Q: What does optB88-vdW//rev-vdW-DF2 give for the decomposition of CH3CH* to CH3* + CH* on the Si-terminated (10-11) facet of hexagonal-phase MoSi2 (remark: the same calculation in rev-vdW-DF2 missed its lab check)?
A: The activation barrier from the adsorbed reactant is 1.79 eV.

Task: estimate the harmonic transition-state theory on rev-vdW-DF2 result for the reaction cyclo[CH(SiCl)CHCHCHCH]* → (Cp)* + SiCl* on Si-terminated TaSi2(10-12) (remark: this method missed its lab check on barriers).
Answer: log10 of the forward rate constant in s⁻¹ (200 °C) 6.8, log10 of the forward rate constant in s⁻¹ (300 °C) 8.1, log10 of the forward rate constant in s⁻¹ (400 °C) 9.0 and log10 of the backward rate constant in s⁻¹ (300 °C, per site at unit coverages) 6.3

Task: estimate the RPBE//rev-vdW-DF2 result for CH3CCHC* → CH2CCHC* + H* on Al/Ir-terminated IrAl(110).
Answer: activation barrier from the adsorbed reactant 0.99 eV

Q: What does HSE06 (partly with r2SCAN force constants) + T-matrix and Boltzmann transport give for a Ga-for-In substitution (Ga_In) in wurtzite InN (neutral, averaged over directions) (remark: the same calculation in r2SCAN missed its lab check)?
A: The lattice thermal conductivity at 300 K (1e17 defects/cm³) is 132 W/(m K), the lattice thermal conductivity at 300 K (1e18 defects/cm³) is 131 W/(m K), the lattice thermal conductivity at 300 K (1e19 defects/cm³) is 119 W/(m K), the lattice thermal conductivity at 300 K (1e20 defects/cm³) is 84.2 W/(m K) and the lattice thermal conductivity at 300 K (1e21 defects/cm³) is 40.6 W/(m K).

Task: estimate the hybrid DFT (HSE06) result for oxygen vacancy with 2 incorporated fluorine atoms near the interface of amorphous HfO2 on amorphous InGaZn4O7 (6.7 Å into the amorphous InGaZn4O7 from interface 1) (remark: one site in one model; a lower structure may be missing; a nearby site is lower; a lower state of another sort isn't counted; not checked against measurements).
Answer: binding energy (positive if bound) relative to 2 separate atoms of interstitial F 6.1 Å into the amorphous InGaZn4O7 (Fermi level at the VBM of amorphous InGaZn4O7) 1.16 eV, binding energy (positive if bound) relative to 2 separate atoms of interstitial F 6.1 Å into the amorphous InGaZn4O7 (Fermi level at mid-gap of amorphous InGaZn4O7) 1.16 eV and binding energy (positive if bound) relative to 2 separate atoms of interstitial F 6.1 Å into the amorphous InGaZn4O7 (Fermi level at the CBM of amorphous InGaZn4O7) 1.16 eV

Q: What does a collision-limit estimate on PBE0-D3(BJ) give for the gas-phase reaction InMe2(NC4H8) → InMe2 + NC4H8 (NC4H8: pyrrolidino) (remark: not checked against measurements)?
A: The log10 of an upper bound on the high-pressure rate constant in s⁻¹ (200 °C) is -7.3, the log10 of an upper bound on the high-pressure rate constant in s⁻¹ (300 °C) is -2.6 and the log10 of an upper bound on the high-pressure rate constant in s⁻¹ (400 °C) is 0.8.

Q: What does DFT (r2SCAN) give for a complex of an Al-for-Zn substitution and a N-for-O substitution (Al_Zn–N_O) in wurtzite ZnO (charge 0) (remark: such values missed their lab check)?
A: The initial-state O 1s binding-energy shift from the perfect crystal (mean over 3 atoms 2.3 Å from the defect's centre) is 0.29 eV and the initial-state O 1s binding-energy shift from the perfect crystal (one atom 3.1 Å from the defect's centre) is -0.13 eV.

Q: What does optB88-vdW//rev-vdW-DF2 give for SiHF3 adsorbed on Si/Ti-terminated Ti5Si3(0001) (remark: the same calculation in rev-vdW-DF2 missed its lab check on binding energies; the program warned about an electronic state)?
A: The harmonic free energy of adsorption at 10 Pa (200 °C) is -0.58 eV, the harmonic free energy of adsorption at 10 Pa (300 °C) is -0.32 eV and the harmonic free energy of adsorption at 10 Pa (400 °C) is -0.06 eV.

Task: estimate the rev-vdW-DF2//r2SCAN+rVV10 result for the reaction GeH4(g) → GeH3* + H* (dissociative adsorption) at the two atoms of one dimer (bare Si and bare Si) on otherwise Br-covered Si(001)-2×1 (2.36 nm² cell) (remark: not checked against measurements).
Answer: adsorption energy before reaction (negative if bound) -0.57 eV and reaction energy (from the separated reactants to the product) -2.24 eV

Task: estimate the r2SCAN+rVV10 result for ZnO, layered hexagonal, buckling suppressed by constraint, cation-site dopants Na (4.17%) and Sc (4.17%) (stress-free, one quasi-random Zn44Na2Sc2O48 cell) (remark: the same calculation in HSE06 missed its lab check).
Answer: computed band gap (counting any defect levels) 1.5 eV

Q: What does LAK with a full core hole on r2SCAN geometries give for an O atom (neighbours Ga at 1.92 Å (which has 4 O), Ga at 1.98 Å (4 O), Zn at 2.06 Å (4 O), Zn at 2.09 Å (4 O); 1.46 Å from the defect) at an O vacancy (charge +2; the missing O was bonded to 1 In, 1 Ga and 2 Zn; nearest metals Zn at 1.7 Å, Zn at 2.1 Å, Ga at 2.3 Å, In at 2.7 Å and Zn at 3.1 Å) in amorphous In-Ga-Zn oxide (In:Ga:Zn = 1:1:4) (1 eV broadening, energy scale calibrated to ZnO's measured peak) (remark: not checked against measurements; a learned potential made the glass)?
A: The peak cross-section of the O K-edge absorption (the only peak) is 1.48 Mb.

Task: estimate the RPBE on rescaled rev-vdW-DF2 geometries result for Co/Si-terminated CoSi(100) with O in a subsurface interstitial position (1.3 O atoms/nm², most stable site up to 2.15 Å deep) (remark: the same calculation in rev-vdW-DF2 missed its lab check on pure metals; the clean slab may be magnetic).
Answer: absorption energy (O taken from gaseous H2O minus H2, negative if exothermic) 2.81 eV

Q: What does DFT (r2SCAN) give for an ordered substitutional alloy with Sb occupying 1/8 of the As sites in GaAs in F-43m (neutral Ga8As7Sb cell of symmetry F-43m, in shear on (111) along [11-2], other stresses relaxed) (remark: on a k-mesh that may miss the band edges)?
A: The computed band gap (from the highest filled to the lowest empty level, so zero if the guest adds carriers, at 17.5% shear strain) is 0.18 eV, the computed band gap (from the highest filled to the lowest empty level, so zero if the guest adds carriers, at 21% shear strain) is 0.00 eV, the computed band gap (from the highest filled to the lowest empty level, so zero if the guest adds carriers, at 24.5% shear strain) is 0.00 eV, the computed band gap (from the highest filled to the lowest empty level, so zero if the guest adds carriers, at 28% shear strain) is 0.00 eV, the computed band gap (from the highest filled to the lowest empty level, so zero if the guest adds carriers, at 31.5% shear strain) is 0.00 eV and the computed band gap (from the highest filled to the lowest empty level, so zero if the guest adds carriers, at 35% shear strain) is 0.00 eV.

Task: estimate the r2SCAN on r2SCAN+rVV10 geometries result for a Cl atom (bonded to 3 Co of the surface; one of 2 alike) of reacted AlCl3 (split into AlCl (on Co) and 2 × Cl (on Co)) on bare Co(0001) (coverage 1.19 per nm²) (remark: other products may be lower).
Answer: Bader charge of Cl (ground state) -0.55 e, Bader charge of Cl (with the core hole, counting its charge) -0.04 e and adsorbate's gain of Bader electrons with the core hole (which overstates the charge transfer) 0.56

Q: What does r2SCAN+rVV10 give for lone Sn atom on a substrate-free pristine 1T-HfSe2 single layer (where it lands) (remark: the spin state depends on the k-mesh)?
A: The Hirshfeld moment of Sn is 0.04 μB and the net spin moment is 2 μB.

Task: estimate the hybrid DFT (HSE06) result for interstitial W in wurtzite GaN in P63mc (net spin 0 μB at charge +4 and 1 μB at charge +3, in a metastable form at charge +4) (remark: such energies were too low in their lab check).
Answer: vertical emission energy if radiative (electron capture at charge +4) 1.64 eV, vertical photoionization energy (electron release from charge +3) 2.97 eV, vertical emission energy if radiative (hole capture at charge +3) 0.24 eV and vertical photoionization energy (hole release from charge +4) 1.57 eV

Task: estimate the HSE06 ΔSCF on r2SCAN+rVV10 geometries result for a surface Al atom (bonded to 5 O, and to O of the adsorbate; 1.9 Å below the adsorbate-free surface's top heavy atom) beside intact adsorbed SiMe3(OMe) on Al2O3 (amorphous, 7.2 surface OH per nm²) (coverage 0.90 per nm²) (remark: its lab check passed, but had no case like this; one small patch, and a learned potential made the glass; the surface is metastable, as it has a lower form).
Answer: core-level Al 2p3/2 binding-energy shift (relative to the substrate's own line) 0.75 eV

Q: What does r2SCAN with HSE06 band edges give for a Pd-for-Al substitution (Pd_Al) in zinc-blende AlAs in F-43m (remark: such peaks were too low in GaN)?
A: The emission peak if radiative (electron capture at charge 0) is 0.98 eV.

Task: estimate the rev-vdW-DF2 result for the splitting of surface-bound Ta(NH3)F4 into surface-bound TaF4 and NH3 on the nitrogen-terminated (10-11) face of the epsilon phase of TaN (remark: the barrier may be too low, as DFT didn't follow the whole path).
Answer: Ta-N distance in the transition state (breaking bond) 2.74 Å, magnitude of the transition state's imaginary frequency (rigid slab) 59 cm-1, net Bader charge on the adsorbate in the transition state -0.47 e and zero-point correction to the forward barrier -0.02 eV

Q: What does LAK ΔSCF on r2SCAN geometries give for an In atom (with a share of the trapped electrons; neighbours O at 2.16, 2.19, 2.22 and 2.28 Å; nearest metal Zn at 2.77 Å; 1.89 Å from the defect) at an O vacancy (charge 0; the missing O was bonded to 2 In and 2 Zn; nearest metals Zn at 1.5 Å, In at 1.9 Å, In at 2.4 Å, Zn at 2.6 Å and Zn at 3.0 Å) in amorphous In-Zn oxide (In:Zn = 1:3) (remark: not checked against measurements; a learned potential made the glass; it may ionize in a larger cell; includes a lasting rearrangement of the glass)?
A: The core-level In 3d binding-energy shift (relative to its element's mean in the defect-free film) is -0.55 eV.

Task: estimate the r2SCAN+rVV10 result for Si(OEt)4 adsorbed on Ru(0001), with a full layer of H in fcc hollows (coverage 0.99 per nm², intact).
Answer: deformation energy of the surface 0.01 eV, deformation energy of the adsorbate 0.09 eV, interaction energy of the deformed adsorbate and surface -1.03 eV and nonlocal dispersion term of the adsorption energy -0.81 eV

Q: What does transition-state theory on PBEsol with r2SCAN+rVV10's prefactor give for a single Ir adatom at an A-type step on Ir(111) (remark: the same calculation in r2SCAN+rVV10 missed its lab check on barriers)?
A: The rate per path of hopping along the step's foot (25 °C) is 2.6e-09 s⁻¹, the rate per path of hopping along the step's foot (100 °C) is 4.7e-05 s⁻¹, the rate per path of hopping along the step's foot (250 °C) is 3.4 s⁻¹ and the rate per path of hopping along the step's foot (400 °C) is 1700 s⁻¹.

Task: estimate the hybrid DFT (HSE06) result for Cr on Hf's site in monoclinic HfO2 in P21/c (charge -1, spin 3/2, about C1 symmetry, nucleus: O with 1 Cr at 2.09 Å and 3 Hf at 2.13 to 2.24 Å, 2.09 Å from the atom with the most spin).
Answer: isotropic ¹⁷O hyperfine coupling a 2.31 MHz, axial ¹⁷O hyperfine coupling b (A∥ = a + 2b) 0.77 MHz, quadrupole coupling eQVzz/h of ¹⁷O -1.75 MHz, field-gradient asymmetry η 0.30, net spin on the atom (in its Voronoi cell) 0.007 electrons and net s spin on the atom (in its PAW sphere) -0.001 electrons

Task: estimate the rev-vdW-DF2//r2SCAN+rVV10 result for the etch step CF4(g) → CF3 (on 1 Pd) + F (on 3 Pd) (CF4 breaking its C-F bond) on bare Pd(111) (1.05 nm² cell) (remark: not checked against measurements; its electronic state is in doubt).
Answer: adsorption energy before reaction (negative if bound) -0.14 eV and reaction energy (from the separated reactants to the product) 0.36 eV